Calculated properties

Q: What does HSE06 on r²SCAN geometries give for a Ga atom (bonded to 4 O at 1.82 to 1.86 Å) in amorphous Ga-Zn oxide (Ga:Zn = 5:1) (defect-free, quenched sample 8) (remark: such values missed their lab check; a learned potential made the glass; the sign means little, as η is near 1)?
A: The quadrupole interaction constant C_Q of the ⁷¹Ga nucleus is -16.0 MHz.

Task: estimate the r²SCAN with a full core hole result for an O atom (neighbours Ga at 1.86 Å (which has 4 O), Ga at 1.89 Å (4 O), Ga at 1.95 Å (5 O)) in a-InGaO (In:Ga = 1:5) (non-defective cell, melt-quench realization 7, spectrum broadened by 1 eV, photon energies calibrated using the experimental ZnO peak) (remark: such values missed their lab check; a learned potential made the glass).
Answer: O K-edge absorption threshold (taken at a cross-section of 0.25 Mb) 532.95 eV, O K-edge XAS intensity-weighted average energy (IWAE, 528–548 eV) 538.72 eV, O K-edge XANES peak energy (peak 1 of 3) 534.4 eV, photon energy of O K-edge absorption peak 2 of 3 536.1 eV and position of the 3rd of 3 oxygen K-edge X-ray absorption peaks 545.0 eV

Q: What does PBEsol on HSE06 geometries give for Cd on C's site in C (Fd-3m) (charge 0, spin 1, about C3v symmetry) (remark: such values missed their lab check; not corrected for spin contamination)?
A: The axial ZFS D_SS from the spin-spin interaction alone is 1706 MHz and the unsigned ZFS E value (electron spin dipolar term only) is 0.00 MHz.

Task: estimate the harmonic transition-state theory on rev-vdW-DF2 result for SiH4* → SiH3* + H* on NiSi(111), Ni/Si termination, 1.9 OCH(CH3)CH2NMe2 per nm² precoverage (1.54 nm² cell, dmap: 1-dimethylamino-2-propoxide) (remark: this method missed its lab check on clean surfaces' barriers; the layer has a lower arrangement that the search missed).
Answer: log10(s_r) at 300 °C, with s_r the reactive sticking coefficient without blocking by the layer -3.4

Task: estimate the ωB97M-V//r²SCAN+rVV10 with a CCSD(T) cluster correction result for the ligand transfer F* + Si(CH3)3(NMe2) → NMe2* + SiF(CH3)3, which hands NMe2 to a top Si atom (originally bonded to 3 N and 1 F) on β-phase Si3N4(0001) with surface densities of 6.0 nm⁻² for fluorine and 6.0 nm⁻² for NH (1.50 nm² surface cell) (remark: not checked against measurements).
Answer: initial-state adsorption energy E_ads (negative values indicate binding) -0.56 eV, energy change of reaction, separated reactants to products after desorption -0.17 eV, ΔE_rxn (separated reactants → adsorbed products, before desorption) -0.72 eV and product desorption energy 0.55 eV

Task: estimate the ωB97X-D3(BJ) result for gaseous MoF5(NiPr2)⁻ (doublet, anion of: (diisopropylamido)pentafluoromolybdenum).
Answer: widest angle at molybdenum between Mo–F and Mo–N bonds 176 degrees

Task: estimate the r²SCAN+rVV10 on r²SCAN geometries result for mode I cleavage on (211) in cubic ScN (Fm-3m) (both surfaces Sc–N terminated, initial interplanar distance 0.92 Å at the cleavage plane) (remark: not checked against measurements; may depend on the slab's thickness).
Answer: ideal work of separation to form two surfaces relaxed with (1×1) periodicity 7.63 J/m²

Q: What does r²SCAN+rVV10 give for the reaction Si-C + CH3OH → Si-OCH3 + H-C of one molecule with one Si-C bond in organosilicate glass (SiCOH) with 25% of its bridges as Si-CH2-Si (Si32C16O48H32 model) (pre-reaction complex at one 1.86 Å Si–C bond chosen for a low-energy transition state, attacked Si bonded to 3 O and 1 C, leaving C bonded to 2 H and 2 Si at 110°, 110° and 112° to that bond) (remark: the glass is a bond-switching model)?
A: The Bader charge on Si at the site of attack is 3.14 e, the Bader charge q(C) of the leaving atom is -1.52 e, the Bader charge of the molecule-derived O is -1.20 e and the transferred-H Bader charge is 0.63 e.

Q: What does LAK on r²SCAN geometries give for a Zn atom (bonded to 4 O; 2.75 Å from the defect) at interstitial H (charge +1; as a hydroxyl; nearest metals Zn at 2.3 Å, Zn at 2.5 Å, Zn at 2.5 Å, Zn at 2.6 Å and Zn at 2.7 Å) in a-GaZnO (Ga:Zn = 1:5) (remark: such values missed their lab check; a learned potential made the glass)?
A: The QCC C_Q for Zn-67 is 24.2 MHz.

Q: What does r²SCAN on HSE06 geometries give for La replacing Al neighboring interstitial Cu (La_Al–Cu_i) in α-Al2O3 (R-3c) (charge 0, spin 1/2, about C1 symmetry, nucleus: La with 9 O at 2.15 to 2.95 Å, part of the defect, 2.78 Å from the atom with the most spin) (remark: this charge is never the stable one)?
A: The ∫(ρ↑ − ρ↓) dV over the atom's Voronoi cell is 0.098 electrons.

Q: What does ωB97X-D3(BJ) give for the gas-phase reaction Ru(EtCp)(dmpd) + SiH(NH2)3 → RuH(EtCp) + Si(NH2)3(CH(C(CH2)(CH3))2) (second reactant: a molecular model of a hydride on nitride; surface modeled: silicon nitride; dmpd: 2,4-dimethylpentadienyl)?
A: The Ru-H bond length in the first product (bond formed by the reaction) is 1.66 angstrom, the first-product Mayer bond order for the newly created Ru–H bond is 0.91, the q_Hirshfeld(Ru) in product 1 is 0.29 e, the Si-C distance (new bond, second product) is 1.90 angstrom, the BO_Mayer(Si–C) of the new bond in product 2 is 0.94 and the Hirshfeld charge at the Si center of the second product is 0.45 e.

Task: estimate the binary-encounter-Bethe (BEB) theory on G0W0 levels//ωB97X-D3(BJ) result for gaseous InMe(nPr) (name: methyl(propyl)indium) (remark: not checked against measurements).
Answer: total electron impact ionisation cross-section at 8 eV 0.243 Å², total electron impact ionisation cross-section at 10 eV 0.843 Å², total electron impact ionisation cross-section at 12 eV 1.53 Å², total electron impact ionisation cross-section at 15 eV 3.53 Å², total electron impact ionisation cross-section at 20 eV 7.36 Å² and total electron impact ionisation cross-section at 30 eV 12.7 Å²